Calculated properties

Sc3C2 [R-3m], on the lattice of Sc3N2; hybrid DFT (HSE06) (remark: without LO-TO splitting); top zone-centre optical mode: 701 cm-1
Fe$_2$CuAl$_3$ [P4/mmm]; DFT-PBEsol; magnetic moment per atom: 0.0 μB per atom
LiNaGa2S4 [I-4]; revTPSS; calculated energy gap: 3.1 eV
MgTiGa$_6$ [P4/mmm]; optB86b-vdW; electronic density of states near the Fermi level (within about 0.2 eV): 0.404 states/eV per atom
Pd$_7$Li [Fm$\bar{3}$m]; MACE-MPA-0 (machine-learned potential); enthalpy of formation: -0.2 eV/atom
I$_2$Br [C2], uniaxial strain ε = +2% along [010]; r²SCAN+D3(BJ); longest Br–neighbour distance in the first coordination sphere: 2.763 Å
ThCdNAs [R-3m]; SevenNet-0+D3(BJ) (machine-learned potential); C$_{44}$: 35.92 GPa; Poisson's ratio ν$_H$ in the Hill approximation: 0.345; longitudinal acoustic velocity (polycrystalline average): 3.922 km s⁻¹; shear sound speed (polycrystalline): 1.909 km s⁻¹; Debye characteristic temperature from elastic data: 233.5 K
MgSnO$_3$ [P2$_1$/m], uniaxial strain ε = -1.6% along [010]; DFT-PBEsol (remark: without LO-TO splitting); top zone-centre optical mode: 700 cm-1
Ca$_3$Pb$_6$BiSb$_2$ [C2/m]; hybrid DFT (HSE06); electronic density of states near the Fermi level (within about 0.4 eV): 0.447 states/eV per atom
Pd$_2$AgGa$_2$ [P$\bar{3}$m1]; DFT (LDA); mean atomic volume: 16 Å³ per atom
InAl3N3As [Pm]; r²SCAN+SOC; calculated energy gap: 0.0 eV
AlB2-type ZrB$_2$, uniaxial strain ε = -2.4% along [1$\bar{1}$00]; DFT (LDA); softest optical mode frequency at q = 0 (negative if unstable): 460.8 cm-1
Ag2BeBr4 [#121]; M06-SX; calculated energy gap: 3.9 eV
VRe [Pm$\bar{3}$m]; DFT (r2SCAN); enthalpy of formation: -0.4 eV/atom
HfGeO4 [I41/amd]; HSE06+BSE; RI at 589 nm (incl. excitons): 2.055
Sc2HfPd [P4/mmm], on the lattice of Sc2HfCu; hybrid DFT (HSE06); calculated energy gap: 0.0 eV
γ-InSe, uniaxial strain ε = -2.4% along [11$\bar{2}$0]; r²SCANh; calculated energy gap: 1.4 eV; vs lab value: unstrained InSe (rhombohedral, R3m): band gap 1.32 eV (indirect)
LiSrSb [P4/nmm]; DD-r²SCANH; calculated energy gap: 1.4 eV
Ca$_2$Mg$_2$AsSe$_2$Cl [Imm2]; PET-OMAD-S (machine-learned potential); bulk modulus: 47 GPa
InGaPSb [P3m1], +2.25% shear strain between [0001] and [1-100]; TASK; calculated minimum direct band gap: 0.740 eV
SrCaAuCu [Amm2]; DFT (LDA); electronic density of states near the Fermi level (within about 0.2 eV): 0.545 states/eV per atom; average band velocity magnitude at E$_F$: 4.851 10⁵ m/s
Sc$_2$ZrN$_2$ [R$\bar{3}$m]; MS0; calculated energy gap: 0.0 eV
BaSrMgMoO$_6$ [F$\bar{4}$3m]; DFT-PBEsol; Hill-averaged shear modulus G$_H$: 83.02 GPa; E$_{Hill}$: 207.2 GPa; highest zone-center phonon frequency of the computed cell: 802.4 cm-1; Poisson's ratio ν$_H$ in the Hill approximation: 0.248; longitudinal acoustic velocity (polycrystalline average): 6.535 km s⁻¹; shear sound speed (polycrystalline): 3.784 km s⁻¹
PdAuIn$_2$ [P4/mmm], at p = 5 GPa; WC+SOC; electronic density of states near the Fermi level (within about 0.2 eV): 0.260 states/eV per atom; average band velocity magnitude at E$_F$: 10.46 10⁵ m/s
Pt$_7$Al [Fm$\bar{3}$m]; PET-MAD-S 1.6 (machine-learned potential); bulk modulus: 225 GPa
TlMgInCl$_6$ [P312]; DFT (r2SCAN); softest optical mode frequency at q = 0 (negative if unstable): 39.99 cm-1
PtCoNi$_2$Si$_2$ [P4mm]; DFT-PBEsol (remark: without LO-TO splitting); top zone-centre optical mode: 488 cm-1
ZnCd$_4$S$_2$Se$_3$ [Imm2]; DFT (r2SCAN); D$_{calc}$: 5.188 g cm⁻³; mean nearest-neighbour (NN) spacing: 2.540 Å; unit-cell edge length a: 4.170 Å; b-axis length: 4.193 Å; unit-cell edge length c: 29.88 Å; ⟨d$_{NN}$⟩ (Zn site, 4-fold coordination): 2.438 Å
HfNb$_2$N [P4/nmm], +2% (001) biaxial strain; DFT (r2SCAN); calculated energy gap: 0.0 eV
ScZr4Cu [P4/mmm]; vdW-DF2 (remark: doubtful: it includes the strain energy of another functional's geometry); enthalpy of formation: 0.0 eV/atom
TiTa$_5$C$_3$ [R3]; DFT (r2SCAN); phonon-induced electrical resistivity parallel to the basal plane at 300 K: 26.36 uOhm cm; phonon-limited electrical resistivity ρ$_c$ at 300 K: 27.00 uOhm cm; total EPC strength λ: 0.282; electronic mean free path ℓ at 300 K: 8.927 nm
WMoN$_2$ [P3m1]; vdW-DF-cx; mean atomic volume: 12 Å³ per atom